Relaxed structures from a DFT study of Zr(cyclo[C(CH2)CHCHCHCH])(CH3O)(MeCp)(CH3) adsorbed on Al-terminated D023-ZrAl3(110)

They can include metastable forms and reference structures, such as a clean host or a free molecule. Learned potentials proposed many of the starting structures, and made any amorphous part.

A slab (Al110C14H19OZr31), relaxed in rev-vdW-DF2 with the first 80 atoms held:
175
Lattice="16.5987 0 0 -7.5872 14.7631 0 0 0 27.5" pbc="T T F"
Al 8.299 0 6
Al 15.389 0.738 6
Al 5.881 1.476 6
Al 12.971 2.215 6
Al 3.462 2.953 6
Al 10.552 3.691 6
Al 1.044 4.429 6
Al 8.134 5.167 6
Al -1.375 5.905 6
Al 5.715 6.643 6
Al -3.794 7.382 6
Al 3.296 8.12 6
Al 10.386 8.858 6
Al 0.878 9.596 6
Al 7.968 10.334 6
Al -1.541 11.072 6
Al 5.549 11.81 6
Al -3.959 12.549 6
Al 3.131 13.287 6
Al -6.378 14.025 6
Al 3.546 0.37 7.417
Zr 10.692 1.2 7.417
Zr 1.07 1.753 7.417
Al 8.216 2.583 7.417
Al -1.292 3.323 7.417
Zr 5.854 4.153 7.417
Zr 12.831 4.705 7.417
Al 3.379 5.535 7.417
Al 10.47 6.275 7.417
Zr 1.017 7.105 7.417
Zr 7.994 7.658 7.417
Al -1.458 8.488 7.417
Al 5.633 9.228 7.417
Zr -3.82 10.058 7.417
Zr 3.157 10.611 7.417
Al 10.303 11.441 7.417
Al 0.796 12.181 7.417
Zr 7.942 13.011 7.417
Zr -1.68 13.563 7.417
Al 5.466 14.393 7.417
Al 8.299 0 8.834
Al 15.389 0.738 8.834
Al 5.881 1.476 8.834
Al 12.971 2.215 8.834
Al 3.462 2.953 8.834
Al 10.552 3.691 8.834
Al 1.044 4.429 8.834
Al 8.134 5.167 8.834
Al -1.375 5.905 8.834
Al 5.715 6.643 8.834
Al -3.794 7.382 8.834
Al 3.296 8.12 8.834
Al 10.386 8.858 8.834
Al 0.878 9.596 8.834
Al 7.968 10.334 8.834
Al -1.541 11.072 8.834
Al 5.549 11.81 8.834
Al -3.959 12.549 8.834
Al 3.131 13.287 8.834
Al -6.378 14.025 8.834
Zr 3.488 0.276 10.25
Al 10.634 1.106 10.25
Al 1.127 1.846 10.25
Zr 8.273 2.676 10.25
Zr -1.349 3.229 10.25
Al 5.797 4.059 10.25
Al 12.889 4.799 10.25
Zr 3.436 5.629 10.25
Zr 10.413 6.182 10.25
Al 0.96 7.012 10.25
Al 8.051 7.752 10.25
Zr -1.401 8.582 10.25
Zr 5.576 9.134 10.25
Al -3.877 9.964 10.25
Al 3.214 10.704 10.25
Zr 10.36 11.534 10.25
Zr 0.738 12.087 10.25
Al 7.885 12.917 10.25
Al -1.623 13.657 10.25
Zr 5.523 14.487 10.25
Al -3.79 7.383 11.549
Al 8.302 0 11.58
Al 5.885 1.477 11.575
Al 3.461 2.95 11.585
Al 1.044 4.428 11.581
Al -1.372 5.907 11.581
Al 10.386 8.863 11.634
Al 7.972 10.336 11.553
Al 5.547 11.811 11.582
Al 3.13 13.288 11.582
Al 15.372 0.746 11.708
Al 12.981 2.207 11.717
Al 10.53 3.704 11.723
Al 8.149 5.161 11.726
Al 5.699 6.651 11.72
Al 3.314 8.108 11.721
Al 0.867 9.602 11.72
Al -1.526 11.058 11.704
Al -3.965 12.546 11.706
Al -6.363 14.015 11.722
Zr 10.674 1.193 13.048
Zr 1.06 1.759 13.039
Zr 12.834 4.718 13.043
Zr 3.168 10.62 13.048
Zr -1.671 13.556 13.047
Zr 5.844 4.136 13.055
Zr 1.02 7.085 13.051
Zr 7.994 7.679 13.05
Zr -3.804 10.05 13.058
Zr 7.936 13.017 13.058
Al 3.439 0.207 13.44
Al 8.258 2.66 13.409
Al -1.349 3.251 13.386
Al 3.425 5.6 13.417
Al 10.431 6.233 13.426
Al -1.387 8.557 13.369
Al 5.574 9.148 13.406
Al 0.771 12.112 13.364
Al 5.497 14.472 13.382
Al 10.395 11.583 13.465
Al 5.861 1.463 14.212
Al 3.447 2.921 14.228
Al 1.04 4.407 14.225
Al -1.369 5.895 14.231
Al -3.757 7.373 14.162
Al 7.944 10.345 14.165
Al 5.552 11.824 14.228
Al 3.132 13.29 14.234
Al 0.702 14.759 14.227
Al 10.361 8.859 14.411
Al 15.335 0.766 14.505
Al 12.963 2.216 14.54
Al 0.883 9.599 14.55
Al -1.469 11.046 14.493
Al 10.538 3.705 14.556
Al 8.149 5.171 14.559
Al 5.708 6.651 14.553
Al 3.307 8.109 14.554
Al -3.831 12.471 14.73
Al -6.46 14.094 14.799
H 10.339 10.421 16.157
H 11.788 9.226 16.309
C 10.719 9.425 16.425
O -3.713 12.734 16.589
H 4.317 0 16.782
H -2.282 9.168 16.752
H -1.858 13.668 16.767
C -6.304 14.342 16.829
H 8.82 11.807 16.891
H 0.368 0.179 17.001
H 2.121 0.265 17.037
C -2.895 13.786 17.124
H 10.161 8.87 17.184
H 12.327 7.295 17.383
C -2.645 9.593 17.689
Zr -4.687 11.189 17.748
C 9.497 12.04 17.713
H -1.495 11.498 17.829
C -6.318 13.22 17.797
H -2.916 13.751 18.224
C -2.22 10.814 18.266
C 12.445 7.6 18.434
C -3.589 8.979 18.568
H -3.468 6.872 18.899
H 11.47 7.502 18.933
C 9.689 11.261 18.894
C -5.588 13.132 19.025
H 9.196 10.32 19.13
H -4.913 13.896 19.405
C -2.929 11.002 19.475
C -3.776 9.864 19.659
C -5.987 11.952 19.714
H -2.821 11.837 20.164
H -4.411 9.668 20.52
H -5.654 11.651 20.703

A slab (Al110C14H19OZr31), relaxed in rev-vdW-DF2 with the first 80 atoms held:
175
Lattice="16.5987 0 0 -7.5872 14.7631 0 0 0 27.5" pbc="T T F"
Al 8.299 0 6
Al 15.389 0.738 6
Al 5.881 1.476 6
Al 12.971 2.215 6
Al 3.462 2.953 6
Al 10.552 3.691 6
Al 1.044 4.429 6
Al 8.134 5.167 6
Al -1.375 5.905 6
Al 5.715 6.643 6
Al -3.794 7.382 6
Al 3.296 8.12 6
Al 10.386 8.858 6
Al 0.878 9.596 6
Al 7.968 10.334 6
Al -1.541 11.072 6
Al 5.549 11.81 6
Al -3.959 12.549 6
Al 3.131 13.287 6
Al -6.378 14.025 6
Al 3.546 0.37 7.417
Zr 10.692 1.2 7.417
Zr 1.07 1.753 7.417
Al 8.216 2.583 7.417
Al -1.292 3.323 7.417
Zr 5.854 4.153 7.417
Zr 12.831 4.705 7.417
Al 3.379 5.535 7.417
Al 10.47 6.275 7.417
Zr 1.017 7.105 7.417
Zr 7.994 7.658 7.417
Al -1.458 8.488 7.417
Al 5.633 9.228 7.417
Zr -3.82 10.058 7.417
Zr 3.157 10.611 7.417
Al 10.303 11.441 7.417
Al 0.796 12.181 7.417
Zr 7.942 13.011 7.417
Zr -1.68 13.563 7.417
Al 5.466 14.393 7.417
Al 8.299 0 8.834
Al 15.389 0.738 8.834
Al 5.881 1.476 8.834
Al 12.971 2.215 8.834
Al 3.462 2.953 8.834
Al 10.552 3.691 8.834
Al 1.044 4.429 8.834
Al 8.134 5.167 8.834
Al -1.375 5.905 8.834
Al 5.715 6.643 8.834
Al -3.794 7.382 8.834
Al 3.296 8.12 8.834
Al 10.386 8.858 8.834
Al 0.878 9.596 8.834
Al 7.968 10.334 8.834
Al -1.541 11.072 8.834
Al 5.549 11.81 8.834
Al -3.959 12.549 8.834
Al 3.131 13.287 8.834
Al -6.378 14.025 8.834
Zr 3.488 0.276 10.25
Al 10.634 1.106 10.25
Al 1.127 1.846 10.25
Zr 8.273 2.676 10.25
Zr -1.349 3.229 10.25
Al 5.797 4.059 10.25
Al 12.889 4.799 10.25
Zr 3.436 5.629 10.25
Zr 10.413 6.182 10.25
Al 0.96 7.012 10.25
Al 8.051 7.752 10.25
Zr -1.401 8.582 10.25
Zr 5.576 9.134 10.25
Al -3.877 9.964 10.25
Al 3.214 10.704 10.25
Zr 10.36 11.534 10.25
Zr 0.738 12.087 10.25
Al 7.885 12.917 10.25
Al -1.623 13.657 10.25
Zr 5.523 14.487 10.25
Al 8.298 0 11.585
Al 5.88 1.478 11.581
Al 3.463 2.954 11.582
Al 1.048 4.429 11.565
Al -1.376 5.902 11.565
Al 12.801 7.384 11.574
Al 10.385 8.86 11.584
Al 7.968 10.334 11.582
Al 5.551 11.81 11.581
Al 3.131 13.288 11.574
Al 15.368 0.75 11.723
Al 12.985 2.205 11.723
Al 10.536 3.699 11.722
Al 8.151 5.156 11.723
Al 5.704 6.65 11.722
Al 3.314 8.106 11.714
Al 0.87 9.598 11.705
Al -1.526 11.065 11.724
Al -3.976 12.556 11.708
Al -6.368 14.018 11.718
Zr 1.068 1.77 13.047
Zr 12.838 4.72 13.05
Zr 3.165 10.609 13.042
Zr 7.925 13 13.049
Zr -1.691 13.574 13.037
Zr 10.681 1.186 13.055
Zr 5.852 4.136 13.053
Zr 1.02 7.103 13.054
Zr 8.008 7.667 13.05
Zr -3.819 10.067 13.063
Al 3.486 0.301 13.388
Al 8.258 2.649 13.416
Al -1.343 3.249 13.426
Al 3.432 5.604 13.374
Al 10.426 6.201 13.413
Al 5.597 9.149 13.382
Al 10.337 11.518 13.382
Al 0.691 12.018 13.434
Al 5.507 14.466 13.406
Al -1.347 8.675 13.549
Al 5.875 1.458 14.227
Al 3.459 2.951 14.232
Al 1.046 4.433 14.195
Al -1.377 5.928 14.207
Al -3.775 7.395 14.201
Al 10.401 8.867 14.231
Al 7.969 10.334 14.233
Al 5.537 11.801 14.227
Al 3.114 13.277 14.206
Al 0.698 14.731 14.227
Al 3.347 8.085 14.516
Al -4.016 12.578 14.504
Al -6.386 14.028 14.54
Al 15.373 0.744 14.558
Al 12.979 2.206 14.558
Al 10.539 3.699 14.554
Al 8.146 5.158 14.556
Al 5.714 6.645 14.552
Al 1.007 9.527 14.732
Al -1.616 11.173 14.83
H 1.675 11.751 16.382
H 0.212 6.143 16.538
H -1.482 6.754 16.555
O 1.029 9.778 16.606
H 2.622 5.778 16.72
H -2.72 8.817 16.689
C -1.471 11.46 16.849
H -2.351 12.115 17.008
H 2.858 10.648 17.144
C 1.789 10.909 17.082
H -0.604 12.107 17.065
C -0.602 6.517 17.18
C -2.249 9.114 17.627
H 3.373 8.311 17.688
H 1.631 4.765 17.808
C 2.427 5.522 17.774
C -1.57 10.344 17.828
H -0.893 5.71 17.872
Zr 0.171 8.452 18.097
H 1.419 11.215 18.072
H 3.346 5.056 18.167
C 2.665 8.017 18.463
C 2.083 6.728 18.587
C -2.24 8.366 18.836
H -2.703 7.394 18.991
C -1.071 10.315 19.168
C 2.188 8.838 19.521
C 1.217 6.769 19.717
H 2.48 9.865 19.722
H -0.522 11.12 19.654
C -1.521 9.112 19.795
H 0.614 5.937 20.075
C 1.3 8.056 20.305
H -1.37 8.835 20.834
H 0.802 8.38 21.213

A slab (Al110C14H19OZr31), relaxed in rev-vdW-DF2 with the first 80 atoms held:
175
Lattice="16.5987 0 0 -7.5872 14.7631 0 0 0 27.5" pbc="T T F"
Al 8.299 0 6
Al 15.389 0.738 6
Al 5.881 1.476 6
Al 12.971 2.215 6
Al 3.462 2.953 6
Al 10.552 3.691 6
Al 1.044 4.429 6
Al 8.134 5.167 6
Al -1.375 5.905 6
Al 5.715 6.643 6
Al -3.794 7.382 6
Al 3.296 8.12 6
Al 10.386 8.858 6
Al 0.878 9.596 6
Al 7.968 10.334 6
Al -1.541 11.072 6
Al 5.549 11.81 6
Al -3.959 12.549 6
Al 3.131 13.287 6
Al -6.378 14.025 6
Al 3.546 0.37 7.417
Zr 10.692 1.2 7.417
Zr 1.07 1.753 7.417
Al 8.216 2.583 7.417
Al -1.292 3.323 7.417
Zr 5.854 4.153 7.417
Zr 12.831 4.705 7.417
Al 3.379 5.535 7.417
Al 10.47 6.275 7.417
Zr 1.017 7.105 7.417
Zr 7.994 7.658 7.417
Al -1.458 8.488 7.417
Al 5.633 9.228 7.417
Zr -3.82 10.058 7.417
Zr 3.157 10.611 7.417
Al 10.303 11.441 7.417
Al 0.796 12.181 7.417
Zr 7.942 13.011 7.417
Zr -1.68 13.563 7.417
Al 5.466 14.393 7.417
Al 8.299 0 8.834
Al 15.389 0.738 8.834
Al 5.881 1.476 8.834
Al 12.971 2.215 8.834
Al 3.462 2.953 8.834
Al 10.552 3.691 8.834
Al 1.044 4.429 8.834
Al 8.134 5.167 8.834
Al -1.375 5.905 8.834
Al 5.715 6.643 8.834
Al -3.794 7.382 8.834
Al 3.296 8.12 8.834
Al 10.386 8.858 8.834
Al 0.878 9.596 8.834
Al 7.968 10.334 8.834
Al -1.541 11.072 8.834
Al 5.549 11.81 8.834
Al -3.959 12.549 8.834
Al 3.131 13.287 8.834
Al -6.378 14.025 8.834
Zr 3.488 0.276 10.25
Al 10.634 1.106 10.25
Al 1.127 1.846 10.25
Zr 8.273 2.676 10.25
Zr -1.349 3.229 10.25
Al 5.797 4.059 10.25
Al 12.889 4.799 10.25
Zr 3.436 5.629 10.25
Zr 10.413 6.182 10.25
Al 0.96 7.012 10.25
Al 8.051 7.752 10.25
Zr -1.401 8.582 10.25
Zr 5.576 9.134 10.25
Al -3.877 9.964 10.25
Al 3.214 10.704 10.25
Zr 10.36 11.534 10.25
Zr 0.738 12.087 10.25
Al 7.885 12.917 10.25
Al -1.623 13.657 10.25
Zr 5.523 14.487 10.25
Al 8.3 0.004 11.578
Al 5.878 1.479 11.577
Al 3.46 2.952 11.582
Al 1.041 4.43 11.576
Al -1.375 5.907 11.585
Al 12.806 7.375 11.58
Al 10.388 8.859 11.577
Al 7.963 10.336 11.553
Al 5.546 11.805 11.64
Al 3.126 13.284 11.553
Al 15.37 0.745 11.725
Al 12.99 2.204 11.723
Al 10.541 3.7 11.721
Al 8.159 5.151 11.721
Al 5.717 6.643 11.695
Al 3.314 8.116 11.721
Al 0.86 9.61 11.727
Al -1.55 11.079 11.676
Al -3.985 12.565 11.718
Al -6.366 14.019 11.719
Zr 10.685 1.192 13.048
Zr 5.854 4.128 13.041
Zr 1.028 7.113 13.045
Zr 8.018 7.669 13.038
Zr -3.839 10.042 13.036
Zr -1.681 13.593 13.04
Zr 1.073 1.767 13.054
Zr 12.844 4.715 13.054
Zr 3.138 10.592 13.076
Zr 7.94 12.995 13.05
Al 3.494 0.303 13.403
Al 8.265 2.657 13.406
Al -1.337 3.248 13.414
Al 3.449 5.647 13.415
Al 10.434 6.201 13.401
Al -1.375 8.605 13.406
Al 5.585 9.159 13.407
Al 10.358 11.523 13.393
Al 0.707 12.041 13.438
Al 5.501 14.435 13.433
Al 5.88 1.478 14.23
Al 3.462 2.964 14.227
Al 1.054 4.45 14.213
Al -1.354 5.929 14.228
Al -3.777 7.382 14.226
Al 10.396 8.853 14.229
Al 8.004 10.334 14.17
Al 3.089 13.284 14.162
Al 0.711 14.755 14.222
Al 5.568 11.816 14.423
Al 5.764 6.617 14.472
Al -1.629 11.119 14.454
Al 15.372 0.735 14.558
Al 12.984 2.2 14.555
Al 10.542 3.702 14.557
Al 8.156 5.159 14.557
Al -3.987 12.569 14.552
Al -6.376 14.019 14.555
Al 3.3 8.13 14.72
Al 0.888 9.57 14.777
H 4.127 11.212 16.184
H 5.784 10.32 16.293
C 5.198 11.237 16.424
O 3.126 7.864 16.587
H 3.107 5.785 16.747
H 1.5 6.575 16.744
H 6.913 8.172 16.803
C 0.459 9.56 16.792
H 2.137 11.967 16.849
H -0.437 10.201 16.905
H 0.128 8.539 17.049
C 2.539 6.661 17.102
H 5.531 11.937 17.197
H 7.736 10.768 17.478
C 6.356 8.306 17.732
Zr 4.03 9.442 17.743
C 2.209 11.256 17.673
H 5.145 6.438 17.841
C 1.473 10.043 17.758
H 2.551 6.68 18.203
C 5.437 7.385 18.289
C 7.496 10.514 18.521
C 6.488 9.413 18.625
C 2.989 11.418 18.856
C 1.867 9.418 18.981
H 8.438 10.197 18.997
H 7.161 11.429 19.031
H 3.625 12.269 19.093
H 1.466 8.48 19.36
C 4.935 7.936 19.492
C 5.593 9.191 19.697
C 2.762 10.285 19.674
H 4.219 7.471 20.166
H 5.477 9.843 20.559
H 3.168 10.116 20.667

A slab (Al110C14H19OZr31), relaxed in rev-vdW-DF2 with the first 80 atoms held:
175
Lattice="16.5987 0 0 -7.5872 14.7631 0 0 0 27.5" pbc="T T F"
Al 8.299 0 6
Al 15.389 0.738 6
Al 5.881 1.476 6
Al 12.971 2.215 6
Al 3.462 2.953 6
Al 10.552 3.691 6
Al 1.044 4.429 6
Al 8.134 5.167 6
Al -1.375 5.905 6
Al 5.715 6.643 6
Al -3.794 7.382 6
Al 3.296 8.12 6
Al 10.386 8.858 6
Al 0.878 9.596 6
Al 7.968 10.334 6
Al -1.541 11.072 6
Al 5.549 11.81 6
Al -3.959 12.549 6
Al 3.131 13.287 6
Al -6.378 14.025 6
Al 3.546 0.37 7.417
Zr 10.692 1.2 7.417
Zr 1.07 1.753 7.417
Al 8.216 2.583 7.417
Al -1.292 3.323 7.417
Zr 5.854 4.153 7.417
Zr 12.831 4.705 7.417
Al 3.379 5.535 7.417
Al 10.47 6.275 7.417
Zr 1.017 7.105 7.417
Zr 7.994 7.658 7.417
Al -1.458 8.488 7.417
Al 5.633 9.228 7.417
Zr -3.82 10.058 7.417
Zr 3.157 10.611 7.417
Al 10.303 11.441 7.417
Al 0.796 12.181 7.417
Zr 7.942 13.011 7.417
Zr -1.68 13.563 7.417
Al 5.466 14.393 7.417
Al 8.299 0 8.834
Al 15.389 0.738 8.834
Al 5.881 1.476 8.834
Al 12.971 2.215 8.834
Al 3.462 2.953 8.834
Al 10.552 3.691 8.834
Al 1.044 4.429 8.834
Al 8.134 5.167 8.834
Al -1.375 5.905 8.834
Al 5.715 6.643 8.834
Al -3.794 7.382 8.834
Al 3.296 8.12 8.834
Al 10.386 8.858 8.834
Al 0.878 9.596 8.834
Al 7.968 10.334 8.834
Al -1.541 11.072 8.834
Al 5.549 11.81 8.834
Al -3.959 12.549 8.834
Al 3.131 13.287 8.834
Al -6.378 14.025 8.834
Zr 3.488 0.276 10.25
Al 10.634 1.106 10.25
Al 1.127 1.846 10.25
Zr 8.273 2.676 10.25
Zr -1.349 3.229 10.25
Al 5.797 4.059 10.25
Al 12.889 4.799 10.25
Zr 3.436 5.629 10.25
Zr 10.413 6.182 10.25
Al 0.96 7.012 10.25
Al 8.051 7.752 10.25
Zr -1.401 8.582 10.25
Zr 5.576 9.134 10.25
Al -3.877 9.964 10.25
Al 3.214 10.704 10.25
Zr 10.36 11.534 10.25
Zr 0.738 12.087 10.25
Al 7.885 12.917 10.25
Al -1.623 13.657 10.25
Zr 5.523 14.487 10.25
Al 8.301 0 11.58
Al 5.882 1.478 11.575
Al 3.461 2.953 11.584
Al 1.042 4.43 11.581
Al -1.375 5.907 11.583
Al -3.789 7.382 11.574
Al 10.386 8.855 11.565
Al 7.967 10.337 11.567
Al 5.548 11.812 11.584
Al 3.131 13.287 11.582
Al 15.372 0.745 11.708
Al 12.981 2.208 11.718
Al 10.53 3.704 11.724
Al 8.148 5.158 11.724
Al 5.699 6.652 11.722
Al 3.314 8.108 11.723
Al 0.866 9.603 11.721
Al -1.524 11.059 11.71
Al -3.967 12.551 11.704
Al -6.363 14.018 11.725
Zr 10.675 1.191 13.049
Zr 1.058 1.762 13.037
Zr 12.829 4.724 13.049
Zr 8.001 7.676 13.049
Zr 3.17 10.62 13.05
Zr -1.671 13.561 13.041
Zr 5.843 4.138 13.055
Zr 1.015 7.088 13.052
Zr -3.817 10.055 13.055
Zr 7.942 13.02 13.067
Al 3.439 0.206 13.441
Al 8.256 2.658 13.408
Al -1.351 3.255 13.388
Al 3.422 5.602 13.416
Al 10.42 6.207 13.427
Al -1.404 8.556 13.377
Al 5.585 9.152 13.411
Al 0.763 12.104 13.378
Al 5.498 14.472 13.382
Al 10.414 11.626 13.534
Al 5.86 1.465 14.209
Al 3.447 2.921 14.226
Al 1.037 4.41 14.227
Al -1.377 5.905 14.234
Al -3.788 7.392 14.208
Al 10.377 8.887 14.219
Al 7.975 10.352 14.191
Al 5.559 11.822 14.231
Al 3.131 13.288 14.233
Al 0.701 14.757 14.225
Al 15.332 0.768 14.504
Al 12.962 2.218 14.54
Al 0.877 9.598 14.55
Al -1.486 11.039 14.507
Al 10.535 3.699 14.559
Al 8.142 5.162 14.559
Al 5.703 6.651 14.554
Al 3.308 8.11 14.556
Al -3.833 12.482 14.721
Al -6.455 14.114 14.839
H 10.054 10.319 16.248
H 11.369 9.091 16.473
O -3.768 12.724 16.592
H -1.886 13.627 16.702
H -3.276 14.753 16.713
C -6.284 14.493 16.848
H 0.406 0.368 16.98
H 2.156 0.415 16.985
H -2.498 9.242 17.016
C 10.656 9.757 16.987
C -2.912 13.779 17.077
H 8.778 12.002 17.185
H 9.964 9.156 17.597
H 12.112 7.463 17.799
C -6.306 13.463 17.919
C -2.79 9.706 17.959
Zr -4.744 11.402 18.009
H -1.541 11.554 17.989
C 9.467 12.308 17.972
H -2.908 13.78 18.177
C -2.284 10.924 18.473
C 12.246 7.814 18.832
C -3.732 9.174 18.887
C -5.556 13.478 19.137
C 9.665 11.646 19.216
H 12.903 7.088 19.338
H 11.269 7.786 19.335
H -4.847 14.252 19.425
H 9.161 10.741 19.547
C -2.946 11.195 19.696
C -3.842 10.11 19.948
C -5.965 12.38 19.943
H -2.776 12.05 20.347
H -4.465 9.985 20.831
H -5.606 12.156 20.944
